Calculated properties

rev-vdW-DF2 gives ordered Si<sub>1.75</sub>Ge<sub>1.25</sub>P<sub>4</sub> (P1) (remark: doubtful: it includes the strain energy of another functional's geometry) a formation energy of 0.08 eV atom⁻¹.